Simulation summary

diffusion of S along the Σ9 (221)[1-10] symmetric tilt grain boundary of fcc Rh | GGA-PBEsol (remark: the same calculation in r2SCAN missed its lab check) | segregation energy referenced to the solute's lowest-energy site in bulk Rh (negative values favor segregation): -1.70 eV